[PET-OMat-S (machine-learned potential)] ordered Ga0.5Al0.5P [P-4m2], under biaxial strain of -2.4% in the (100) plane: elastic strain energy = 12.95 meV atom⁻¹, mean in-plane normal stress in the tension-positive convention = -4.197 GPa
[GGA-PBE] BaBi2Mg2 [P-3m1], +3% biaxial strain in (0001), no Poisson relaxation: elastic strain energy = 13.75 meV atom⁻¹, mean in-plane normal stress in the tension-positive convention = 2.047 GPa
[PET-OMat-S+D3(BJ) (machine-learned potential)] ordered In0.25Ga0.75Se0.75S0.25 [P3m1], [11-20], [0001] shear strain component = +1.5%: elastic strain energy = 0.163 meV atom⁻¹, shear stress component = 0.144 GPa
[PET-MAD-S 1.6 (machine-learned potential)] AsNb4P5Ta2 [Cm], ε_[010] = -1%, uniaxial: elastic strain energy = 1.137 meV atom⁻¹, uniaxial stress σ (positive in tension) = -2.241 GPa
[GGA-PBE] hexagonal LaCl3 [P63/m], -1.6% biaxial strain in the (0001) plane: elastic strain energy = 1.980 meV atom⁻¹, mean in-plane normal stress in the tension-positive convention = -0.637 GPa
[GFN1-xTB (tight binding)] ordered In0.5Ga0.5N [Cm], ε_[010] = +1%, uniaxial: elastic strain energy = 0.494 meV atom⁻¹, uniaxial stress σ (positive in tension) = 1.060 GPa
[CHGNet 0.3.0 (machine-learned potential)] FeNi9Pt2 [P4/mmm], +3% biaxial strain in (110), no Poisson relaxation: elastic strain energy = 22.92 meV atom⁻¹, mean in-plane normal stress in the tension-positive convention = 9.820 GPa
[CHGNet 0.3.0 (machine-learned potential)] NiO, sheet, -1.6% uniaxial strain in its plane, at right angles to a shortest lattice vector: elastic strain energy = 1.410 meV atom⁻¹, σ2D (uniaxial, tensile positive) = -0.797 N/m